Calculated properties

Compound	Case	Functional	Remark	Isotropic ¹³⁹La hyperfine coupling a [MHz]	Axial ¹³⁹La hyperfine coupling b (A∥ = a + 2b) [MHz]
hexagonal La$_2$O$_3$	Y-Y pair (Y$_{La}$–Y$_{La}$), charge -1, spin 1/2, about C1 symmetry, nucleus: La with 7 O at 2.31 to 2.77 Å, 6.65 Å from the atom with the most spin	hybrid DFT (HSE06)	the defect's images may have set the spin's place; the isotropic part lacks core polarization	15.1	-0.28